Relaxed structures from a DFT study of a Ge dangling bond (backed by three Ge) near the interface of HfO2 on Ge(001)

They can include metastable forms and reference structures, such as a clean host or a free molecule. Learned potentials proposed many of the starting structures, and made any amorphous part.

A reaction's end (Ge88H5Hf37O86, charge -1), relaxed in r2SCAN:
216
Lattice="11.3521 0 0 0 11.3521 0 -0.0988 -0.4446 27.7928" pbc="T T T"
Ge 0.375 2.441 0.436
Ge 8.184 5.551 0.541
Ge 5.853 7.934 0.503
Ge 11.259 8.847 0.566
Ge 3.321 4.994 0.654
Ge 8.85 11.241 0.728
Ge 5.196 3.288 0.798
Ge 9.882 7.068 1.658
Ge 7.091 9.772 1.718
Ge 1.597 10.188 1.789
Ge 1.45 4.105 1.927
Ge 4.175 1.386 1.96
Ge 4.178 6.914 1.956
Ge 10.166 1.356 2.098
Ge 7.008 4.163 2.11
Ge 11.288 5.621 3.159
Ge 8.502 8.404 3.247
Ge 2.725 8.483 3.2
Ge 5.653 11.21 3.189
Ge 2.73 2.668 3.448
Ge 8.549 2.738 3.361
Ge 5.638 5.634 3.484
Ge 0.096 11.173 3.48
Ge 1.384 7.001 4.638
Ge 7.079 1.259 4.672
Ge 9.942 4.232 4.724
Ge 4.228 9.819 4.673
Ge 9.883 9.818 4.747
Ge 4.201 4.13 4.779
Ge 7.094 7.077 4.786
Ge 1.385 1.3 4.915
Ge 5.681 2.71 6.116
Ge 2.78 5.594 6.114
Ge 11.328 8.388 6.108
Ge 8.474 11.246 6.142
Ge 11.328 2.805 6.206
Ge 8.517 5.637 6.163
Ge 5.655 8.479 6.169
Ge 2.883 11.239 6.2
Ge 7.081 4.17 7.529
Ge 4.206 7.014 7.529
Ge 1.4 9.804 7.538
Ge 4.301 1.33 7.604
Ge 9.881 1.345 7.557
Ge 1.419 4.22 7.605
Ge 9.941 7.03 7.606
Ge 7.087 9.877 7.601
Ge -0.02 -0.1 8.93
Ge 5.638 5.595 8.932
Ge 5.712 -0.069 9.034
Ge 2.866 2.787 8.981
Ge 8.503 2.795 8.978
Ge 0.007 5.626 9.023
Ge 2.798 8.405 8.979
Ge 8.536 8.486 9.012
Ge 1.408 1.33 10.304
Ge 7.066 7.033 10.322
Ge 4.241 9.83 10.347
Ge 7.133 1.378 10.426
Ge 4.25 4.228 10.44
Ge 9.958 4.185 10.403
Ge 1.38 7.056 10.476
Ge 9.965 9.9 10.482
Ge 2.826 -0.076 11.695
Ge 8.534 5.69 11.726
Ge 0.035 2.707 11.773
Ge 5.695 2.78 11.814
Ge 5.635 8.405 11.761
Ge 8.609 0.051 11.892
Ge 2.757 5.601 11.876
Ge 0.027 8.502 11.971
Ge 4.164 1.37 13.116
Ge 7.286 4.123 13.121
Ge 7.057 9.947 13.073
Ge 1.329 4.149 13.261
Ge 4.193 7.017 13.255
Ge 9.913 7.025 13.321
Ge 1.532 9.98 13.314
Ge 10.094 1.39 13.419
Ge 5.905 5.676 14.292
Ge 5.512 -0.125 14.436
Ge 10.834 5.119 14.502
Ge 8.221 8.396 14.519
Ge 2.691 2.608 14.618
Ge 9.127 3.331 14.578
O 6.793 7.258 14.705
Ge 3.201 8.793 14.652
Ge 0.407 0.194 14.877
O 4.389 10.069 15.27
H 6.292 0.568 15.567
O 1.624 1.42 15.576
O 3.833 3.215 15.746
H 11.287 5.389 15.923
O 5.873 5.261 16.021
O 2.567 8.53 16.245
O 8.063 8.856 16.243
O 8.685 3.066 16.274
O 3.022 5.782 16.274
O 11.029 10.811 16.262
O 8.483 5.982 16.667
Hf 6.616 7.156 16.847
O -0.037 7.948 17.04
O 4.998 8.129 17.182
O 4.314 0.65 17.435
Hf 4.04 4.487 17.368
Hf 1.842 6.939 17.416
O 8.069 0.582 17.53
O 5.783 3.084 17.511
Hf 7.498 4.212 17.451
Hf 4.081 9.863 17.604
O 2.114 10.65 17.593
Hf 2.382 1.265 17.95
O 2.309 3.318 17.908
O 0.277 5.661 17.884
Hf 0.288 9.754 17.97
Hf 6.211 1.193 18.063
Hf 8.13 9.897 18.11
O 6.143 10.358 18.134
Hf 9.846 6.75 18.184
O 5.83 5.684 18.349
O 7.646 7.772 18.518
Hf 9.709 1.581 18.604
O 0.463 1.287 18.655
O 9.909 10.882 18.674
O 2.839 5.647 18.813
O 10.451 3.528 18.922
O 8.3 5.295 18.949
O 1.908 8.355 18.881
O 8.003 2.759 18.979
O 9.951 8.615 19.037
Hf 0.974 4.222 19.155
O 4.044 9.906 19.623
O 2.822 1.076 19.91
Hf 6.781 6.491 19.924
O 5.784 0.946 19.971
O 4.215 3.695 19.959
O 0.588 10.277 20.023
O 10.227 6.126 20.097
O 7.866 10.217 20.149
Hf 9.108 4.13 20.444
O 5.985 8.203 20.54
O 10.016 1.456 20.656
O 1.182 2.901 20.746
Hf 2.432 9.121 20.728
Hf 9.805 9.934 20.712
Hf 3.389 5.406 20.804
Hf 5.835 10.267 20.757
Hf 0.865 0.896 20.889
O 1.287 5.398 20.888
Hf 4.416 2.048 21.007
O 7.856 5.517 21.32
O 3.328 7.361 21.27
O 5.353 5.78 21.438
O 9.397 8.334 21.849
O 10.466 4.338 21.925
Hf 10.889 6.595 21.939
O 8.08 3.106 21.997
O 0.779 8.274 21.972
O 4.128 9.555 22.059
O 1.904 10.814 22.063
O 10.712 10.947 22.265
O 5.313 0.342 22.36
Hf 5.093 7.759 22.395
O 3.104 1.762 22.488
Hf 0.971 3.897 22.538
O 8.072 0.306 22.573
O 5.302 3.126 22.633
O 3.008 4.426 22.559
Hf 9.418 1.688 22.725
Hf 6.751 4.524 22.712
O 6.662 9.274 22.734
O 0.271 1.909 23.056
O 6.699 6.733 23.347
Hf 3.526 -0.15 23.364
O 9.5 6.386 23.44
Hf 0.55 9.715 23.407
O 0.744 5.774 23.476
Hf 8.311 8.14 23.66
Hf 6.677 -0.21 23.934
Hf 3.72 3.227 24.008
O 2.408 9.636 24.204
O 4.531 7.445 24.309
O 9.481 3.342 24.429
O 10.283 8.915 24.399
O 1.644 3.586 24.593
O 7.25 4.633 24.639
O 9.61 0.896 24.696
O 4.857 10.445 24.743
O 2.822 1.299 24.84
O 4.696 4.709 24.917
O 7.972 9.853 24.913
O 6.958 1.509 25.006
O 0.358 -0.352 25.101
Hf 0.835 1.632 25.091
Hf 9.229 5.324 25.103
Hf 5.99 6.27 25.283
Hf 1.368 5.624 25.437
O 8.032 7.004 25.475
Hf 3.557 8.751 25.598
Hf 9.765 10.456 25.624
O 2.139 7.384 25.784
Hf 8.564 2.242 25.858
O 10.919 5.626 26.125
O 10.875 2.291 26.642
H 4.163 0.829 26.669
O 5.178 7.783 26.659
O 8.55 4.097 26.941
O 2.495 4.734 26.886
O 8.604 0.418 27.035
H 0.337 7.894 27.025
H 5.592 2.476 27.181
O 3.115 9.854 27.223
O 1.585 1.077 27.328
Ge 3.172 0.194 27.632
O 6.672 6.035 27.617
O 9.936 9.663 27.621

A reaction's end (Ge88H5Hf37O86, charge -1), relaxed in r2SCAN:
216
Lattice="11.3521 0 0 0 11.3521 0 -0.0988 -0.4446 27.7928" pbc="T T T"
Ge 5.256 3.099 0.186
Ge 0.348 2.442 0.482
Ge 5.846 7.923 0.51
Ge 11.136 8.728 0.494
Ge 2.68 0.083 0.638
Ge 3.387 4.864 0.558
Ge 8.107 5.466 0.559
Ge 8.837 11.225 0.72
Ge 9.816 6.985 1.675
Ge 7.089 9.758 1.723
Ge 4.288 1.482 1.843
Ge 1.494 4.108 1.909
Ge 4.149 6.836 1.892
Ge 6.806 3.985 1.969
Ge 1.332 9.904 1.988
Ge 10.095 1.397 2.081
Ge 11.303 5.589 3.144
Ge 8.495 8.391 3.246
Ge 5.655 11.249 3.15
Ge 8.468 2.765 3.318
Ge 2.801 8.401 3.259
Ge 2.802 2.666 3.399
Ge 5.634 5.58 3.406
Ge 0.026 11.263 3.52
Ge 1.366 6.971 4.649
Ge 7.079 1.257 4.668
Ge 9.912 4.22 4.689
Ge 7.077 7.03 4.741
Ge 9.875 9.798 4.749
Ge 4.258 9.853 4.657
Ge 4.209 4.136 4.768
Ge 1.443 1.332 4.889
Ge 5.681 2.712 6.107
Ge 2.789 5.587 6.112
Ge 8.511 5.628 6.146
Ge -0.018 8.387 6.112
Ge 5.662 8.463 6.133
Ge 8.479 11.249 6.135
Ge 11.323 2.803 6.167
Ge 2.888 11.236 6.195
Ge 9.893 1.346 7.543
Ge 7.083 4.166 7.522
Ge 4.21 7.02 7.516
Ge 1.407 9.806 7.536
Ge 4.303 1.336 7.596
Ge 1.409 4.215 7.585
Ge 9.933 7.025 7.593
Ge 7.089 9.865 7.578
Ge -0.014 -0.096 8.924
Ge 5.643 5.599 8.92
Ge 5.718 -0.073 9.016
Ge 2.861 2.789 8.969
Ge 8.512 2.797 8.966
Ge 0.007 5.626 9.01
Ge 2.806 8.408 8.973
Ge 8.536 8.485 9.002
Ge 1.411 1.334 10.301
Ge 7.068 7.036 10.316
Ge 4.248 9.834 10.339
Ge 7.141 1.379 10.411
Ge 4.249 4.234 10.425
Ge 9.961 4.188 10.396
Ge 1.383 7.057 10.465
Ge 9.968 9.903 10.471
Ge 2.836 -0.068 11.689
Ge 8.539 5.696 11.72
Ge 0.038 2.712 11.769
Ge 5.7 2.786 11.796
Ge 5.64 8.411 11.755
Ge 8.615 0.056 11.884
Ge 2.761 5.607 11.87
Ge 0.032 8.507 11.961
Ge 4.172 1.381 13.108
Ge 7.287 4.13 13.111
Ge 7.063 9.954 13.065
Ge 1.333 4.156 13.255
Ge 4.197 7.026 13.252
Ge 9.918 7.033 13.315
Ge 1.538 9.988 13.307
Ge 10.098 1.397 13.415
Ge 5.912 5.688 14.288
Ge 5.521 -0.114 14.428
Ge 10.839 5.127 14.497
Ge 8.229 8.409 14.516
Ge 2.7 2.62 14.612
Ge 9.129 3.341 14.571
O 6.803 7.268 14.7
Ge 3.207 8.805 14.651
Ge 0.418 0.206 14.874
O 4.393 10.086 15.263
H 6.303 0.576 15.559
O 1.635 1.433 15.57
O 3.844 3.239 15.731
H 11.291 5.397 15.918
O 5.882 5.277 16.019
O 2.576 8.548 16.247
O 8.068 8.875 16.239
O 8.687 3.084 16.268
O 3.03 5.803 16.269
O 11.043 10.822 16.26
O 8.494 6 16.666
Hf 6.628 7.173 16.844
O -0.028 7.963 17.042
O 5.013 8.154 17.173
O 4.327 0.668 17.435
Hf 4.051 4.508 17.358
Hf 1.85 6.955 17.418
O 8.076 0.601 17.534
O 5.792 3.104 17.509
Hf 7.508 4.231 17.451
Hf 4.092 9.883 17.599
O 2.125 10.669 17.597
O 2.328 3.332 17.905
O 0.288 5.676 17.884
Hf 2.398 1.281 17.967
Hf 0.299 9.77 17.973
Hf 6.221 1.217 18.071
Hf 8.141 9.915 18.112
Hf 9.857 6.769 18.186
O 6.152 10.378 18.153
O 5.84 5.705 18.345
O 7.656 7.792 18.516
Hf 9.719 1.601 18.608
O 0.475 1.311 18.657
O 9.921 10.902 18.674
O 2.854 5.661 18.808
O 10.46 3.547 18.925
O 8.308 5.315 18.949
O 1.913 8.371 18.883
O 8.012 2.778 18.977
O 9.961 8.636 19.039
Hf 0.988 4.234 19.153
O 4.048 9.923 19.617
O 2.835 1.094 19.926
Hf 6.788 6.513 19.924
O 5.788 0.976 19.975
O 4.231 3.711 19.972
O 0.599 10.3 20.024
O 10.237 6.147 20.097
O 7.876 10.236 20.148
Hf 9.119 4.156 20.446
O 5.988 8.223 20.536
O 10.028 1.472 20.658
O 1.194 2.916 20.748
Hf 2.442 9.141 20.731
Hf 9.813 9.959 20.717
Hf 5.838 10.288 20.742
Hf 3.405 5.425 20.804
Hf 0.873 0.911 20.895
O 1.301 5.414 20.879
Hf 4.426 2.071 21.033
O 7.867 5.544 21.321
O 3.339 7.382 21.272
O 5.366 5.803 21.44
O 10.479 4.361 21.924
Hf 10.894 6.62 21.941
O 9.413 8.356 21.853
O 8.088 3.13 21.995
O 0.792 8.297 21.968
O 4.137 9.583 22.058
O 1.92 10.838 22.07
O 10.73 10.966 22.267
O 5.321 0.366 22.355
Hf 5.1 7.785 22.401
O 3.115 1.783 22.525
Hf 0.991 3.932 22.532
O 8.094 0.32 22.553
O 3.029 4.444 22.555
Hf 9.423 1.714 22.724
O 5.313 3.151 22.656
Hf 6.761 4.551 22.717
O 6.678 9.292 22.726
O 0.282 1.934 23.056
Hf 3.54 -0.124 23.383
O 9.507 6.4 23.442
O 6.704 6.757 23.351
Hf 0.57 9.731 23.408
O 0.764 5.813 23.46
Hf 8.323 8.156 23.662
Hf 6.694 -0.198 23.911
Hf 3.728 3.255 24.04
O 2.425 9.668 24.217
O 4.536 7.487 24.317
O 9.483 3.363 24.432
O 10.307 8.93 24.404
O 1.651 3.622 24.573
O 7.248 4.658 24.646
O 9.621 0.92 24.691
O 4.882 10.452 24.72
O 2.856 1.348 24.913
O 4.686 4.756 24.934
O 7.997 9.878 24.899
O 6.979 1.529 24.969
O 0.375 -0.324 25.089
Hf 0.861 1.659 25.055
Hf 9.232 5.346 25.115
Hf 5.993 6.301 25.29
Hf 1.381 5.681 25.429
O 8.043 7.031 25.476
Hf 3.59 8.809 25.617
Hf 9.787 10.482 25.612
Hf 8.556 2.255 25.846
O 2.145 7.447 25.805
O 10.926 5.686 26.11
O 10.98 2.305 26.633
O 5.2 7.813 26.664
O 8.58 4.101 26.936
O 2.442 4.769 26.874
O 8.642 0.428 27.031
H 0.395 7.914 26.996
H 5.563 10.827 27.143
H 6.175 -0.104 27.202
O 3.263 9.944 27.229
O 1.453 0.817 27.618
O 6.67 6.035 27.6
O 9.925 9.641 27.608

A reaction's end (Ge88H5Hf37O86, charge -1), relaxed in HSE06:
216
Lattice="11.3521 0 0 0 11.3521 0 -0.0988 -0.4446 27.7928" pbc="T T T"
Ge 0.372 2.426 0.443
Ge 8.177 5.55 0.543
Ge 5.848 7.932 0.507
Ge 11.249 8.834 0.58
Ge 3.308 4.997 0.67
Ge 8.856 11.216 0.731
Ge 5.177 3.288 0.81
Ge 9.872 7.056 1.671
Ge 7.088 9.763 1.726
Ge 1.598 10.186 1.788
Ge 1.442 4.093 1.934
Ge 4.166 1.378 1.968
Ge 4.18 6.909 1.969
Ge 10.168 1.336 2.104
Ge 7.004 4.156 2.112
Ge 11.281 5.611 3.163
Ge 2.721 8.477 3.205
Ge 5.649 11.204 3.191
Ge 8.493 8.393 3.256
Ge 8.548 2.727 3.356
Ge 2.721 2.658 3.453
Ge 5.637 5.625 3.489
Ge 0.098 11.157 3.491
Ge 1.379 6.992 4.637
Ge 7.076 1.254 4.669
Ge 9.936 4.222 4.724
Ge 4.224 9.813 4.673
Ge 4.197 4.12 4.778
Ge 7.088 7.069 4.794
Ge 9.876 9.807 4.75
Ge 1.38 1.291 4.923
Ge 5.679 2.703 6.113
Ge 2.777 5.588 6.11
Ge 11.325 8.379 6.108
Ge 8.47 11.243 6.14
Ge 11.322 2.801 6.207
Ge 8.514 5.628 6.166
Ge 5.649 8.475 6.17
Ge 2.884 11.234 6.203
Ge 7.076 4.163 7.527
Ge 4.201 7.009 7.525
Ge 1.397 9.798 7.535
Ge 4.3 1.326 7.605
Ge 9.876 1.341 7.556
Ge 1.415 4.216 7.601
Ge 9.939 7.024 7.607
Ge 7.084 9.874 7.598
Ge -0.024 -0.105 8.924
Ge 5.634 5.591 8.925
Ge 5.711 -0.073 9.033
Ge 2.863 2.784 8.976
Ge 8.499 2.791 8.976
Ge 0.007 5.622 9.022
Ge 2.795 8.401 8.976
Ge 8.534 8.485 9.006
Ge 1.403 1.327 10.296
Ge 7.061 7.034 10.309
Ge 4.239 9.826 10.342
Ge 7.132 1.375 10.424
Ge 4.244 4.227 10.434
Ge 9.955 4.182 10.398
Ge 1.379 7.053 10.475
Ge 9.963 9.898 10.476
Ge 2.823 -0.077 11.686
Ge 8.533 5.696 11.709
Ge 0.031 2.702 11.766
Ge 5.688 2.779 11.801
Ge 5.634 8.402 11.754
Ge 8.61 0.05 11.888
Ge 2.757 5.601 11.875
Ge 0.026 8.503 11.963
Ge 4.16 1.37 13.107
Ge 7.277 4.132 13.092
Ge 7.056 9.945 13.064
Ge 1.326 4.144 13.251
Ge 4.194 7.022 13.254
Ge 9.908 7.029 13.306
Ge 1.529 9.98 13.306
Ge 10.089 1.391 13.413
Ge 5.912 5.684 14.287
Ge 5.506 -0.13 14.424
Ge 9.105 3.337 14.547
Ge 10.823 5.114 14.481
Ge 8.221 8.397 14.512
Ge 2.682 2.602 14.609
O 6.804 7.256 14.698
Ge 3.199 8.797 14.653
Ge 0.406 0.193 14.868
O 4.383 10.072 15.254
H 6.293 0.566 15.547
O 1.615 1.419 15.548
O 3.81 3.217 15.74
H 11.273 5.385 15.904
O 5.879 5.265 16.009
O 8.632 3.09 16.227
O 2.572 8.524 16.241
O 8.078 8.857 16.232
O 3.025 5.782 16.277
O 11.053 10.795 16.25
O 8.487 5.993 16.672
Hf 6.626 7.16 16.84
O -0.02 7.94 17.046
O 5.015 8.145 17.168
O 4.32 0.659 17.45
Hf 4.034 4.479 17.355
Hf 1.851 6.938 17.418
O 5.782 3.09 17.516
Hf 7.493 4.221 17.452
O 8.082 0.594 17.552
Hf 4.102 9.87 17.607
O 2.129 10.653 17.598
O 2.312 3.309 17.916
O 0.287 5.654 17.878
Hf 2.392 1.26 17.974
Hf 0.305 9.749 17.965
Hf 6.219 1.2 18.076
Hf 8.137 9.903 18.103
O 6.157 10.377 18.106
Hf 9.86 6.741 18.178
O 5.85 5.692 18.336
O 7.643 7.786 18.512
Hf 9.713 1.579 18.635
O 0.468 1.278 18.677
O 9.922 10.877 18.674
O 2.842 5.633 18.814
O 10.456 3.526 18.917
O 8.31 5.308 18.947
O 1.922 8.356 18.878
O 8.01 2.775 18.972
O 9.957 8.609 19.021
Hf 0.979 4.223 19.159
O 4.068 9.899 19.625
O 2.824 1.074 19.926
Hf 6.789 6.505 19.917
O 5.788 0.943 19.979
O 4.216 3.691 19.981
O 0.596 10.266 20.019
O 10.245 6.12 20.095
O 7.881 10.216 20.144
Hf 9.12 4.147 20.441
O 5.998 8.209 20.554
O 10.014 1.479 20.668
Hf 2.444 9.123 20.724
Hf 9.823 9.906 20.696
O 1.177 2.897 20.752
Hf 3.396 5.404 20.808
Hf 5.853 10.272 20.781
Hf 0.857 0.892 20.885
O 1.299 5.388 20.891
Hf 4.424 2.047 21.025
O 7.859 5.53 21.31
O 3.335 7.362 21.273
O 5.361 5.789 21.429
O 9.406 8.324 21.849
O 10.474 4.351 21.929
Hf 10.895 6.591 21.947
O 8.089 3.13 21.992
O 0.781 8.281 21.972
O 4.13 9.561 22.059
O 1.904 10.818 22.063
O 10.71 10.95 22.24
O 5.311 0.344 22.372
Hf 5.095 7.766 22.395
O 3.115 1.767 22.504
Hf 0.979 3.899 22.54
O 8.049 0.345 22.591
O 5.31 3.135 22.638
O 3.013 4.426 22.562
Hf 9.41 1.706 22.737
Hf 6.754 4.541 22.702
O 6.665 9.29 22.735
O 0.264 1.922 23.077
O 6.696 6.744 23.342
Hf 3.526 -0.149 23.37
O 9.504 6.391 23.448
Hf 0.55 9.727 23.399
O 0.749 5.772 23.476
Hf 8.317 8.14 23.661
Hf 6.679 -0.204 23.953
Hf 3.728 3.235 24.014
O 2.403 9.648 24.21
O 4.542 7.461 24.314
O 9.453 3.333 24.439
O 10.283 8.93 24.39
O 1.654 3.593 24.598
O 7.24 4.653 24.628
O 9.588 0.891 24.702
O 4.852 10.45 24.746
O 2.83 1.31 24.849
O 4.692 4.719 24.922
O 7.975 9.85 24.912
O 0.348 -0.338 25.089
O 6.947 1.503 25.051
Hf 0.849 1.637 25.099
Hf 9.219 5.319 25.104
Hf 5.988 6.278 25.28
Hf 1.368 5.63 25.443
O 8.027 7.006 25.467
Hf 3.554 8.754 25.6
Hf 9.764 10.456 25.625
O 2.136 7.392 25.774
Hf 8.563 2.227 25.876
O 10.913 5.623 26.111
H 4.158 0.844 26.685
O 10.879 2.281 26.652
O 5.17 7.779 26.67
O 8.542 4.102 26.942
O 2.481 4.762 26.91
O 8.611 0.4 27.047
H 0.336 7.861 27.05
H 5.565 2.472 27.19
O 3.12 9.857 27.229
O 1.581 1.066 27.341
Ge 3.167 0.192 27.636
O 6.682 6.051 27.63
O 9.934 9.644 27.623

A reaction's end (Ge88H5Hf37O86, charge -1), relaxed in HSE06:
216
Lattice="11.3521 0 0 0 11.3521 0 -0.0988 -0.4446 27.7928" pbc="T T T"
Ge 5.237 3.099 0.19
Ge 0.35 2.422 0.492
Ge 5.842 7.918 0.514
Ge 11.129 8.715 0.506
Ge 2.679 0.066 0.649
Ge 3.373 4.867 0.573
Ge 8.1 5.463 0.563
Ge 8.843 11.202 0.721
Ge 9.809 6.974 1.686
Ge 7.084 9.751 1.729
Ge 4.28 1.476 1.849
Ge 1.487 4.093 1.918
Ge 4.154 6.828 1.906
Ge 6.797 3.98 1.973
Ge 1.328 9.891 1.999
Ge 10.092 1.382 2.088
Ge 11.299 5.58 3.147
Ge 5.653 11.246 3.152
Ge 8.464 2.758 3.315
Ge 2.799 8.39 3.264
Ge 8.489 8.383 3.251
Ge 2.798 2.658 3.405
Ge 5.635 5.573 3.416
Ge 0.026 11.255 3.53
Ge 1.363 6.961 4.649
Ge 7.077 1.252 4.668
Ge 9.908 4.212 4.688
Ge 7.075 7.025 4.749
Ge 4.256 9.847 4.656
Ge 4.207 4.128 4.77
Ge 9.871 9.79 4.751
Ge 1.44 1.326 4.897
Ge 5.679 2.704 6.107
Ge 2.786 5.581 6.111
Ge 8.511 5.621 6.149
Ge -0.019 8.379 6.111
Ge 5.659 8.46 6.134
Ge 8.477 11.246 6.134
Ge 11.318 2.799 6.168
Ge 2.889 11.229 6.197
Ge 9.89 1.341 7.542
Ge 7.08 4.16 7.52
Ge 4.206 7.016 7.513
Ge 1.404 9.8 7.533
Ge 4.302 1.331 7.597
Ge 1.406 4.211 7.583
Ge 9.932 7.02 7.594
Ge 7.087 9.863 7.575
Ge -0.016 -0.1 8.917
Ge 5.64 5.596 8.913
Ge 5.718 -0.076 9.015
Ge 2.857 2.786 8.964
Ge 8.51 2.793 8.963
Ge 0.008 5.623 9.01
Ge 2.804 8.405 8.971
Ge 8.535 8.486 8.997
Ge 1.408 1.33 10.293
Ge 7.063 7.036 10.304
Ge 4.247 9.831 10.336
Ge 7.14 1.375 10.408
Ge 4.244 4.234 10.418
Ge 9.959 4.186 10.392
Ge 1.383 7.056 10.463
Ge 9.966 9.901 10.466
Ge 2.833 -0.07 11.681
Ge 8.539 5.703 11.703
Ge 5.64 8.408 11.75
Ge 0.034 2.708 11.76
Ge 5.694 2.785 11.783
Ge 8.616 0.055 11.879
Ge 2.763 5.608 11.868
Ge 0.033 8.508 11.954
Ge 4.169 1.382 13.097
Ge 7.278 4.14 13.082
Ge 7.062 9.952 13.057
Ge 1.332 4.151 13.243
Ge 4.198 7.031 13.251
Ge 9.914 7.037 13.302
Ge 1.535 9.987 13.299
Ge 10.094 1.397 13.408
Ge 5.919 5.696 14.283
Ge 5.515 -0.118 14.416
Ge 9.106 3.345 14.539
Ge 10.827 5.12 14.475
Ge 8.23 8.41 14.51
Ge 2.692 2.615 14.602
O 6.815 7.266 14.693
Ge 3.205 8.809 14.652
Ge 0.417 0.205 14.864
O 4.386 10.091 15.246
H 6.302 0.575 15.541
O 1.626 1.432 15.538
O 3.822 3.241 15.724
H 11.277 5.385 15.899
O 5.888 5.281 16.006
O 8.635 3.107 16.22
O 2.582 8.543 16.244
O 8.084 8.876 16.228
O 11.066 10.808 16.248
O 3.034 5.804 16.271
O 8.498 6.01 16.67
Hf 6.639 7.177 16.837
O -0.01 7.955 17.046
O 5.033 8.173 17.157
Hf 4.045 4.499 17.344
Hf 7.502 4.239 17.45
Hf 1.859 6.954 17.419
O 4.335 0.676 17.451
O 5.79 3.11 17.514
O 8.089 0.61 17.554
Hf 4.113 9.892 17.603
O 2.141 10.673 17.6
O 2.332 3.322 17.912
O 0.298 5.669 17.877
Hf 2.409 1.276 17.993
Hf 0.317 9.766 17.966
Hf 6.231 1.225 18.085
Hf 8.149 9.92 18.107
O 6.166 10.396 18.139
Hf 9.87 6.759 18.178
O 5.86 5.713 18.332
O 7.655 7.804 18.51
Hf 9.724 1.598 18.637
O 0.481 1.302 18.679
O 9.934 10.896 18.674
O 2.858 5.647 18.808
O 10.466 3.545 18.919
O 8.318 5.326 18.946
O 1.926 8.372 18.88
O 8.018 2.791 18.968
O 9.968 8.63 19.021
Hf 0.994 4.234 19.155
O 4.069 9.917 19.619
O 2.837 1.091 19.943
Hf 6.797 6.525 19.917
O 5.793 0.975 19.986
O 4.233 3.706 19.994
O 0.609 10.289 20.02
O 10.253 6.141 20.093
O 7.894 10.234 20.146
Hf 9.131 4.172 20.442
O 6.001 8.229 20.549
O 10.025 1.498 20.669
Hf 2.453 9.142 20.726
Hf 9.834 9.927 20.701
O 1.191 2.913 20.753
Hf 3.412 5.422 20.807
Hf 5.855 10.291 20.761
Hf 0.864 0.909 20.892
O 1.314 5.404 20.88
Hf 4.434 2.07 21.052
O 7.87 5.555 21.311
O 3.346 7.383 21.275
O 5.373 5.812 21.43
O 10.486 4.375 21.927
Hf 10.897 6.615 21.948
O 9.419 8.343 21.852
O 8.097 3.154 21.99
O 0.792 8.303 21.965
O 4.139 9.588 22.057
O 1.919 10.841 22.071
O 10.728 10.967 22.242
O 5.32 0.366 22.366
Hf 5.102 7.792 22.4
O 3.126 1.786 22.54
Hf 0.999 3.936 22.531
O 8.071 0.359 22.573
O 3.033 4.444 22.558
Hf 9.415 1.732 22.733
O 5.32 3.16 22.662
Hf 6.763 4.567 22.706
O 6.679 9.306 22.728
O 0.275 1.946 23.068
O 6.701 6.766 23.345
Hf 3.54 -0.125 23.388
Hf 0.572 9.742 23.4
O 0.768 5.812 23.459
O 9.509 6.405 23.451
Hf 8.328 8.155 23.663
Hf 6.694 -0.193 23.928
Hf 3.733 3.261 24.044
O 2.421 9.677 24.222
O 4.547 7.501 24.321
O 9.459 3.356 24.442
O 10.306 8.944 24.393
O 1.658 3.628 24.576
O 7.24 4.676 24.634
O 9.609 0.918 24.697
O 4.876 10.459 24.726
O 2.856 1.359 24.918
O 4.682 4.763 24.939
O 8 9.876 24.898
O 6.971 1.521 25.01
O 0.368 -0.313 25.077
Hf 0.867 1.666 25.056
Hf 9.22 5.342 25.117
Hf 5.99 6.306 25.287
Hf 1.379 5.686 25.435
O 8.036 7.034 25.468
Hf 3.586 8.81 25.621
Hf 9.788 10.482 25.612
O 2.139 7.453 25.794
Hf 8.556 2.241 25.863
O 10.919 5.684 26.099
O 10.993 2.292 26.646
O 5.19 7.801 26.674
O 8.57 4.101 26.938
O 2.427 4.797 26.898
O 8.649 0.409 27.041
H 0.402 7.886 27.02
H 6.159 -0.083 27.241
O 3.267 9.932 27.243
H 5.548 10.841 27.206
O 1.449 0.795 27.646
O 6.681 6.047 27.613
O 9.925 9.622 27.611
